Computed values

crystal & case & functional & remark & result \\
\hline
H interstitial near the amorphous La2O3/amorphous HfO2 interface & 1.2 Å into the amorphous La2O3 from interface 1, bonded to 1 O at charge +1, bonded to 3 La at charge -1, Fermi level at the VBM of amorphous La2O3, against H2 molecules & HISS & one site in one model; includes a wider rearrangement of the stack; not checked against measurements & formation energy for a defect charge of +1 -3.83 eV \\
an N vacancy near the interface of Al2O3 on Al0.25Ga0.75N(0001) & 1.5 Å into the Al0.25Ga0.75N from interface 1, the Ga face, (0001), of Al0.25Ga0.75N against Al2O3, at a site bonded to 1 Al + 3 Ga, Fermi level at the VBM of Al0.25Ga0.75N, against N2 molecules & r²SCAN & one site in one model; the defect moves or rebonds away from this site; a lower state of another sort isn't counted; not converged with the cell's size; not checked against measurements & formation energy for a defect charge of +3 -0.99 eV \\
HCO adsorbed on Ru(0001) precovered with 1.3 (Cp) per nm² & 1.59 nm² cell & RPBE//rev-vdW-DF2 & the same calculation in rev-vdW-DF2 missed its lab check on clean surfaces; an adsorbed state may be short-lived & formation energy referenced to gas-phase CH4, H2O and H2 1.84 eV \\
low-density a-InGaZnO4 (4.75 g/cm³) with interstitial F & at a site where it rests at charge -1 as a fluoride ion, with F bonded to In at 2.14 Å, In at 2.22 Å, Fermi level at the conduction band minimum, against ½F2 & r²SCAN & a learned potential made the glass; not checked against measurements; one site in one model & energy of formation for charge state -1 -3.37 eV \\